1. Rh-Au compound RhAu8 (I4/mmm), (100) slab, thickness t = 8.6 Å: vdW-DF3-opt1 (remark: doubtful: it includes the strain energy of another functional's geometry) γ_surf 1.41 J m-2
2. Co-Cu-In-Bi compound CoCuInBi (Pmc2_1), (010) slab, thickness t = 11.0 Å: BEEF-vdW (remark: doubtful: it includes the strain energy of another functional's geometry) γ_surf 0.39 J m-2
3. Ta2W (P-3m1), (10-10) surface, 7.9 Å film: optB88-vdW (remark: doubtful: it includes the strain energy of another functional's geometry) γ_surf 3.18 J m-2
4. HfSnGe2O8 (Imm2), (100) slab, thickness t = 9.8 Å: r2SCAN γ_surf 1.11 J m-2